Calculated properties

the perovskite phase of CaTiO3 ((001) film clamped to the lattice of SrVO3, space group P21/m, pseudocubic axes a ≤ b, single domain at 0 K and fixed strain) was studied in LDA (remark: the same calculation in r2SCAN+rVV10 missed its lab check; r2SCAN+rVV10 overestimates undoped CaTiO3's permittivity), where its effective dielectric constant perpendicular to the film plane over a ±1 MV/cm field range equals 135, its out-of-plane ΔP at 1 MV/cm equals 11.87 μC cm⁻² and its stored energy density at an out-of-plane field of 1 MV/cm equals 5.23 J/cm³.
Within r2SCAN+rVV10 with PBEsol's Born charges and ε∞, tellurium-alloyed rutile TiO2 containing 2 Te in place of Ti per 8 formula units (one quasirandom arrangement, zero-stress geometry, space group Cm (No. 8), ideal rutile axis convention a ≤ b, one domain, strain clamped, 0 K) (remark: this method missed its lab check; the cell is polar, so this may be a frozen ferroelectric's response; undoped rutile TiO2 comes out much too soft) is found to have a differential permittivity along b averaged over fields from −1 to +1 MV/cm of 159, a ΔP_b at 1 MV/cm (stiffer polarity) of 13.25 μC cm⁻², a W_st (1 MV/cm, E ∥ b, stiffer sense) of 5.36 J/cm³, an induced polarization along b at 1 MV/cm for the field polarity with the larger response of 14.73 μC cm⁻² and a stored energy density ∫E dP from 0 to 1 MV/cm along b, on the softer side of the P–E curve of 6.54 J/cm³.
Within r2SCAN+rVV10 with PBEsol's Born charges and ε∞, perovskite-type SrTiO3 in which barium replaces 3 of the strontium atoms in 4 formula units (lowest arrangement found, (110) film at 0% biaxial strain, space group Pm, pseudocubic axes a ≤ b, single domain at 0 K and fixed strain) (remark: this method missed its lab check; for one orientation of the dopants; the cell is polar, so this may be a frozen ferroelectric's response; omits the quantum motion that keeps real SrTiO3 non-polar) is found to have an effective dielectric constant perpendicular to the film plane over a ±1 MV/cm field range of 54.7, an induced polarization along the film normal at E = 1 MV/cm (stiffer bias polarity) of 4.02 μC cm⁻² and an energy stored per unit volume at a through-thickness field of 1 MV/cm of the stiffer polarity of 1.94 J/cm³.
Within r2SCAN+rVV10 with PBEsol's Born charges and ε∞, a (001) rs-SrO/rs-BaO SL (1 and 1 cation planes in turn, stress-free, space group P4/mmm, pseudocubic axes a ≤ b, single domain at 0 K and fixed strain) (remark: not checked against measurements; functionals disagree on whether it's polar; its symmetry isn't settled) is found to have a finite-field dielectric constant along the stacking direction between ±1 MV/cm of 90.1, an out-of-plane polarisation induced by a field of 1 MV/cm of 7.89 μC cm⁻² and a volumetric energy density on charging to 1 MV cm⁻¹ perpendicular to the layer planes of 2.08 J/cm³.
(La, Ta) co-doped rutile TiO2 with 1 La and 1 Ta on Ti sites in 8 formula units (most stable of the configurations considered, sp. gr. P1, a ≤ b (ideal rutile axes), single domain at 0 K, cell fixed at its stress-free shape and volume) was studied in LDA (remark: the same calculation in r2SCAN+rVV10 missed its lab check; the rutile cell is partly reconstructed; the cell is polar, so this may be a frozen ferroelectric's response; undoped rutile TiO2 comes out much too soft), where its secant permittivity along c between ±1 MV/cm equals 49.2, its P_ind (1 MV/cm, c axis, stiffer polarity) equals 4.14 μC cm⁻², its dielectric energy density at 1 MV/cm along the stiffer of the ±c directions equals 2.04 J/cm³, its polarization change ΔP from 0 to 1 MV/cm along the softer of the ±c directions equals 4.40 μC cm⁻² and its stored energy density W at E = 1 MV/cm (E ∥ c, softer sense) equals 2.21 J/cm³.
perovskite-type CaTiO3 in which zirconium replaces 5 of the titanium atoms in 8 formula units (single stress-free SQS, space group P1, pseudocubic axes a ≤ b ≤ c, single-domain response at 0 K and constant strain) was studied in PBEsol (remark: not checked against measurements; the cell is polar, so this may be a frozen ferroelectric's response; r2SCAN+rVV10 overestimates undoped CaTiO3's permittivity), where its differential permittivity along b averaged over fields from −1 to +1 MV/cm equals 56.1, its ΔP_b at 1 MV/cm (stiffer polarity) equals 4.82 μC cm⁻², its W_st (1 MV/cm, E ∥ b, stiffer sense) equals 2.39 J/cm³, its induced polarization along b at 1 MV/cm for the field polarity with the larger response equals 4.94 μC cm⁻² and its stored energy density ∫E dP from 0 to 1 MV/cm along b, on the softer side of the P–E curve equals 2.46 J/cm³.
Within r2SCAN+rVV10 with PBEsol's Born charges and ε∞, perovskite CaTiO3 with 2 Y substituting for Ti and 1 O vacancy per 8 formula units (lowest-energy config. found, stress = 0, SG P1, pseudocubic a ≤ b ≤ c, single domain, 0 K, const. strain) (remark: this method missed its lab check; the cell is polar, so this may be a frozen ferroelectric's response; r2SCAN+rVV10 overestimates undoped CaTiO3's permittivity) is found to have a secant permittivity along a between ±1 MV/cm of 49.7, a polarization change ΔP along a under 1 MV/cm applied in the dielectrically stiffer sense of 4.24 μC cm⁻², a stored energy density at 1 MV/cm along a (stiffer field polarity) of 2.22 J/cm³, a ΔP_a at E = 1 MV/cm (softer polarity) of 4.39 μC cm⁻² and an energy-storage density W at E = 1 MV/cm (E ∥ a, softer sense) of 2.33 J/cm³.
Within r2SCAN+rVV10 with PBEsol's Born charges and ε∞, the perovskite phase of SrTiO3 ((110) film at -1% biaxial strain, space group Imm2, pseudocubic axes a ≤ b, single domain at 0 K and fixed strain) (remark: this method missed its lab check; functionals disagree on whether it's polar; seems to include a switch that may be irreversible; the cell is polar, so this may be a frozen ferroelectric's response; omits the quantum motion that keeps real SrTiO3 non-polar) is found to have an effective dielectric constant perpendicular to the film plane over a ±1 MV/cm field range of 253, an induced polarization along the film normal at E = 1 MV/cm (stiffer bias polarity) of 16.10 μC cm⁻² and an energy stored per unit volume at a through-thickness field of 1 MV/cm of the stiffer polarity of 5.55 J/cm³.
rutile TiO2 with 1 Zr for Ti in 8 formula units (stress-free, space group C2/m, the ideal rutile cell's axes a ≤ b, single domain at 0 K and fixed strain) was studied in PBEsol (remark: the same calculation in r2SCAN+rVV10 missed its lab check; undoped rutile TiO2 comes out much too soft), where its secant permittivity along c between ±1 MV/cm equals 250, its induced dipole moment per unit volume along c in a 1 MV/cm field equals 22.08 μC cm⁻² and its W_st (1 MV/cm, E ∥ c) equals 9.94 J/cm³.
Within PBEsol, perovskite SrHfO3 with 2 Ta for Hf and 1 Sr vacancy in 8 formula units (lowest arrangement found, stress-free, space group P1, pseudocubic axes a ≤ b ≤ c, single domain at 0 K and fixed strain) (remark: not checked against measurements; the cell is polar, so this may be a frozen ferroelectric's response) is found to have a differential permittivity along b averaged over fields from −1 to +1 MV/cm of 38.7, a ΔP_b at 1 MV/cm (stiffer polarity) of 3.33 μC cm⁻², a W_st (1 MV/cm, E ∥ b, stiffer sense) of 1.66 J/cm³, an induced polarization along b at 1 MV/cm for the field polarity with the larger response of 3.35 μC cm⁻² and a stored energy density ∫E dP from 0 to 1 MV/cm along b, on the softer side of the P–E curve of 1.68 J/cm³.
rutile TiO2 with 2 Sc for Ti and 1 O vacancy in 8 formula units (lowest arrangement found, (101) film clamped to the lattice of RuO2, space group P1, the ideal rutile cell's axes, single domain at 0 K and fixed strain) was studied in r2SCAN+rVV10 with PBEsol's Born charges and ε∞ (remark: this method missed its lab check; undoped rutile TiO2 comes out much too soft), where its effective dielectric constant perpendicular to the film plane over a ±1 MV/cm field range equals 42.5, its induced polarization along the film normal at E = 1 MV/cm (stiffer bias polarity) equals 3.62 μC cm⁻² and its energy stored per unit volume at a through-thickness field of 1 MV/cm of the stiffer polarity equals 1.79 J/cm³.
perovskite CaHfO3 ((001) film at +3% biaxial strain, space group P21/m, pseudocubic axes a ≤ b, single domain at 0 K and fixed strain) was studied in PBEsol (remark: not checked against measurements), where its effective dielectric constant perpendicular to the film plane over a ±1 MV/cm field range equals 23.4, its out-of-plane ΔP at 1 MV/cm equals 1.98 μC cm⁻² and its stored energy density at an out-of-plane field of 1 MV/cm equals 0.99 J/cm³.
(Ga, P) co-doped rutile TiO2 with 1 Ga and 1 P on Ti sites in 8 formula units (most stable of the configurations considered, sp. gr. P1, a ≤ b (ideal rutile axes), single domain at 0 K, cell fixed at its stress-free shape and volume) was studied in LDA (remark: the same calculation in r2SCAN+rVV10 missed its lab check; functionals give different space groups; the cell is polar, so this may be a frozen ferroelectric's response; undoped rutile TiO2 comes out much too soft), where its differential permittivity along b averaged over fields from −1 to +1 MV/cm equals 82.4, its ΔP_b at 1 MV/cm (stiffer polarity) equals 6.14 μC cm⁻², its W_st (1 MV/cm, E ∥ b, stiffer sense) equals 2.97 J/cm³, its induced polarization along b at 1 MV/cm for the field polarity with the larger response equals 8.26 μC cm⁻² and its stored energy density ∫E dP from 0 to 1 MV/cm along b, on the softer side of the P–E curve equals 3.09 J/cm³.
a (001) superlattice of rutile TiO2 and HfO2 (2 and 1 cation planes in turn, stress-free, space group P42/mnm, the ideal rutile cell's axes a ≤ b, single domain at 0 K and fixed strain) was studied in LDA (remark: the same calculation in r2SCAN+rVV10 missed its lab check; the rutile cell can't hold a distortion that may lower it; functionals give different space groups; undoped rutile TiO2 comes out much too soft), where its finite-field dielectric constant along the stacking direction between ±1 MV/cm equals 89.3, its out-of-plane polarisation induced by a field of 1 MV/cm equals 7.82 μC cm⁻² and its volumetric energy density on charging to 1 MV cm⁻¹ perpendicular to the layer planes equals 3.90 J/cm³.
perovskite SrHfO3 ((001) film at -3% biaxial strain, space group I4/mcm, pseudocubic axes a ≤ b, single domain at 0 K and fixed strain) was studied in LDA (remark: not checked against measurements; its symmetry isn't settled), where its effective dielectric constant perpendicular to the film plane over a ±1 MV/cm field range equals 28.6, its out-of-plane ΔP at 1 MV/cm equals 2.45 μC cm⁻² and its stored energy density at an out-of-plane field of 1 MV/cm equals 1.22 J/cm³.
Within PBEsol, perovskite SrTiO3 with 6 La for Sr and 6 Al for Ti in 8 formula units (one quasi-random cell, stress-free, space group Ama2, pseudocubic axes a ≤ b ≤ c, single domain at 0 K and fixed strain) (remark: not checked against measurements; omits the quantum motion that keeps real SrTiO3 non-polar) is found to have a secant permittivity along a between ±1 MV/cm of 37.0, an induced dipole moment per unit volume along a at 1 MV/cm of 3.19 μC cm⁻² and a W_st (1 MV/cm, E ∥ a) of 1.59 J/cm³.
perovskite CaTiO3 with 1 Ti replaced by Ga and 1 O by F in a supercell of 8 formula units (lowest-energy config. found, stress = 0, SG P1, pseudocubic a ≤ b ≤ c, single domain, 0 K, const. strain) was studied in PBEsol (remark: the same calculation in r2SCAN+rVV10 missed its lab check; functionals disagree on how polar it is; the cell is polar, so this may be a frozen ferroelectric's response; r2SCAN+rVV10 overestimates undoped CaTiO3's permittivity), where its differential permittivity along b averaged over fields from −1 to +1 MV/cm equals 135, its ΔP_b at 1 MV/cm (stiffer polarity) equals 8.65 μC cm⁻², its W_st (1 MV/cm, E ∥ b, stiffer sense) equals 3.71 J/cm³, its induced polarization along b at 1 MV/cm for the field polarity with the larger response equals 15.09 μC cm⁻² and its stored energy density ∫E dP from 0 to 1 MV/cm along b, on the softer side of the P–E curve equals 5.95 J/cm³.
Within r2SCAN+rVV10 with PBEsol's Born charges and ε∞, tin-alloyed rutile TiO2 containing 1 Sn in place of Ti per 8 formula units ((110) thin film strained to match MoO2 in plane, Cm phase, a ≤ b in the ideal rutile setting, single-domain state at 0 K, clamped (constant strain)) (remark: this method missed its lab check; the cell is polar, so this may be a frozen ferroelectric's response; undoped rutile TiO2 comes out much too soft) is found to have an effective dielectric constant perpendicular to the film plane over a ±1 MV/cm field range of 71.6, an out-of-plane ΔP at 1 MV/cm of 6.25 μC cm⁻² and a stored energy density at an out-of-plane field of 1 MV/cm of 3.06 J/cm³.
Within PBEsol, Y-doped anatase TiO2 with 2 Y substituting for Ti and 1 oxygen vacancy per 16 formula units (most stable ordering identified (P1), optimized at zero stress, undistorted anatase axes labeled so that a ≤ b, single-domain state at 0 K and fixed strain) (remark: the same calculation in r2SCAN+rVV10 missed its lab check; the anatase cell is probably only metastable; functionals disagree on whether it's polar; seems to include a switch that may be irreversible; the cell is polar, so this may be a frozen ferroelectric's response) is found to have a secant permittivity along a between ±1 MV/cm of 77.6, a polarization change ΔP along a under 1 MV/cm applied in the dielectrically stiffer sense of 4.38 μC cm⁻², a stored energy density at 1 MV/cm along a (stiffer field polarity) of 2.15 J/cm³, a ΔP_a at E = 1 MV/cm (softer polarity) of 9.19 μC cm⁻² and an energy-storage density W at E = 1 MV/cm (E ∥ a, softer sense) of 2.35 J/cm³.
rutile TiO2 with 2 Al for Ti and 1 O vacancy in 24 formula units (lowest arrangement found, stress-free, space group Cm, the ideal rutile cell's axes a ≤ b, single domain at 0 K and fixed strain) was studied in PBEsol (remark: the same calculation in r2SCAN+rVV10 missed its lab check; functionals disagree on whether it's polar; seems to include a switch that may be irreversible; the cell is polar, so this may be a frozen ferroelectric's response; undoped rutile TiO2 comes out much too soft), where its secant permittivity along c between ±1 MV/cm equals 272, its P_ind (1 MV/cm, c axis, stiffer polarity) equals 20.04 μC cm⁻², its dielectric energy density at 1 MV/cm along the stiffer of the ±c directions equals 6.42 J/cm³, its polarization change ΔP from 0 to 1 MV/cm along the softer of the ±c directions equals 27.98 μC cm⁻² and its stored energy density W at E = 1 MV/cm (E ∥ c, softer sense) equals 6.45 J/cm³.
Within PBEsol, (Lu, H) co-doped anatase TiO2 (1 Lu_Ti + 1 H_i in 8 f.u.) (Cm symmetry, lowest in energy of the configurations tested, zero-stress cell, axes as in ideal anatase (a ≤ b), single domain at constant strain and 0 K) (remark: the same calculation in r2SCAN+rVV10 missed its lab check; the cell is polar, so this may be a frozen ferroelectric's response) is found to have a differential permittivity along b averaged over fields from −1 to +1 MV/cm of 74.0, a ΔP_b at 1 MV/cm (stiffer polarity) of 6.02 μC cm⁻², a W_st (1 MV/cm, E ∥ b, stiffer sense) of 2.64 J/cm³, an induced polarization along b at 1 MV/cm for the field polarity with the larger response of 6.92 μC cm⁻² and a stored energy density ∫E dP from 0 to 1 MV/cm along b, on the softer side of the P–E curve of 2.98 J/cm³.
Within PBEsol, (Ca, F) co-doped anatase TiO2 (1 Ca_Ti + 2 F_O in 16 f.u.) (lowest-energy config. found, stress = 0, SG P-4m2, ideal anatase axes, a ≤ b, single domain, const. strain, T = 0 K) (remark: the same calculation in r2SCAN+rVV10 missed its lab check) is found to have a differential permittivity along b averaged over fields from −1 to +1 MV/cm of 51.8, a ΔP_b from 0 to 1 MV/cm (E ∥ b) of 4.50 μC cm⁻² and a stored energy density at 1 MV/cm along the b axis of 2.23 J/cm³.
Within LDA, the perovskite phase of SrSnO3 (single-domain P21/m film, (001) orientation, biaxial strain of -1%, a ≤ b in pseudocubic notation, fixed cell at 0 K) (remark: not checked against measurements) is found to have an effective dielectric constant perpendicular to the film plane over a ±1 MV/cm field range of 16.1, an out-of-plane ΔP at 1 MV/cm of 1.34 μC cm⁻² and a stored energy density at an out-of-plane field of 1 MV/cm of 0.67 J/cm³.
Within LDA, the perovskite phase of LaLuO3 (single-domain P21/m film, (001) orientation, biaxial strain of -3%, a ≤ b in pseudocubic notation, fixed cell at 0 K) (remark: not checked against measurements) is found to have an effective dielectric constant perpendicular to the film plane over a ±1 MV/cm field range of 35.5, an out-of-plane ΔP at 1 MV/cm of 3.05 μC cm⁻² and a stored energy density at an out-of-plane field of 1 MV/cm of 1.54 J/cm³.
Al-doped rutile TiO2 with 2 Al replacing Ti and 1 O vacancy per 16 formula units (lowest arrangement found, (110) film at -2% biaxial strain, space group Fmm2, the ideal rutile cell's axes a ≤ b, single domain at 0 K and fixed strain) was studied in r2SCAN+rVV10 with PBEsol's Born charges and ε∞ (remark: this method missed its lab check; the rutile cell can't hold a distortion that may lower it; for one orientation of the dopants; the cell is polar, so this may be a frozen ferroelectric's response; undoped rutile TiO2 comes out much too soft), where its effective dielectric constant perpendicular to the film plane over a ±1 MV/cm field range equals 50.2, its induced polarization along the film normal at E = 1 MV/cm (stiffer bias polarity) equals 3.42 μC cm⁻² and its energy stored per unit volume at a through-thickness field of 1 MV/cm of the stiffer polarity equals 1.65 J/cm³.
Within LDA, rock-salt MgO ((111) film at 0% biaxial strain, space group Fm-3m, pseudocubic axes a ≤ b ≤ c, single domain at 0 K and fixed strain) (remark: not checked against measurements; r2SCAN+rVV10 misses the rise in permittivity seen in real (Be,Mg)O films) is found to have an effective dielectric constant perpendicular to the film plane over a ±1 MV/cm field range of 9.42, an out-of-plane ΔP at 1 MV/cm of 0.75 μC cm⁻² and a stored energy density at an out-of-plane field of 1 MV/cm of 0.37 J/cm³.
RP-structured Ca3Sn2O7 (stress-free, space group Cmc21, the ideal Ruddlesden-Popper cell's axes a ≤ b, single domain at 0 K and fixed strain) was studied in PBEsol (remark: not checked against measurements), where its secant permittivity along c between ±1 MV/cm equals 15.1, its induced dipole moment per unit volume along c in a 1 MV/cm field equals 1.25 μC cm⁻² and its W_st (1 MV/cm, E ∥ c) equals 0.62 J/cm³.
rutile TiO2 codoped with 1 Al_Ti and 1 F_O per 8 f.u. (film orientation: (001), biaxial strain: +2%, space group: Cm, configuration: lowest in energy found, axes: ideal rutile with a ≤ b, conditions: single domain, 0 K, fixed strain) was studied in PBEsol (remark: the same calculation in r2SCAN+rVV10 missed its lab check; the cell is polar, so this may be a frozen ferroelectric's response; undoped rutile TiO2 comes out much too soft), where its effective dielectric constant perpendicular to the film plane over a ±1 MV/cm field range equals 172, its induced polarization along the film normal at E = 1 MV/cm (stiffer bias polarity) equals 13.28 μC cm⁻² and its energy stored per unit volume at a through-thickness field of 1 MV/cm of the stiffer polarity equals 5.49 J/cm³.
Within r2SCAN+rVV10 with PBEsol's Born charges and ε∞, rutile TiO2 with 2 In_Ti and 2 H_i per 8-f.u. cell (lowest arrangement found, stress-free, space group Ima2, the ideal rutile cell's axes a ≤ b, single domain at 0 K and fixed strain) (remark: this method missed its lab check; undoped rutile TiO2 comes out much too soft) is found to have a secant permittivity along c between ±1 MV/cm of 41.9, an induced dipole moment per unit volume along c in a 1 MV/cm field of 3.62 μC cm⁻² and a W_st (1 MV/cm, E ∥ c) of 1.80 J/cm³.
RP-structured Sr4Ti3O10 ((001) film clamped to the lattice of SrVO3, space group Cmce, the ideal Ruddlesden-Popper cell's axes a ≤ b, single domain at 0 K and fixed strain) was studied in r2SCAN+rVV10 with PBEsol's Born charges and ε∞ (remark: this method missed its lab check), where its effective dielectric constant perpendicular to the film plane over a ±1 MV/cm field range equals 50.0, its out-of-plane ΔP at 1 MV/cm equals 4.33 μC cm⁻² and its stored energy density at an out-of-plane field of 1 MV/cm equals 2.14 J/cm³.
anatase-phase TiO2 in which 2 Al and 1 Mo replace Ti atoms in a cell of 8 formula units (Cm symmetry, lowest in energy of the configurations tested, zero-stress cell, axes as in ideal anatase (a ≤ b), single domain at constant strain and 0 K) was studied in LDA (remark: the same calculation in r2SCAN+rVV10 missed its lab check), where its differential permittivity along b averaged over fields from −1 to +1 MV/cm equals 34.5, its ΔP_b at 1 MV/cm (stiffer polarity) equals 2.96 μC cm⁻², its W_st (1 MV/cm, E ∥ b, stiffer sense) equals 1.47 J/cm³, its induced polarization along b at 1 MV/cm for the field polarity with the larger response equals 2.97 μC cm⁻² and its stored energy density ∫E dP from 0 to 1 MV/cm along b, on the softer side of the P–E curve equals 1.48 J/cm³.
Within PBEsol, rutile TiO2 ((101) film at -0.5% biaxial strain, space group P21/c, the ideal rutile cell's axes, single domain at 0 K and fixed strain) (remark: the same calculation in r2SCAN+rVV10 missed its lab check; its symmetry isn't settled; undoped rutile TiO2 comes out much too soft) is found to have an effective dielectric constant perpendicular to the film plane over a ±1 MV/cm field range of 346, an out-of-plane ΔP at 1 MV/cm of 30.57 μC cm⁻² and a stored energy density at an out-of-plane field of 1 MV/cm of 10.64 J/cm³.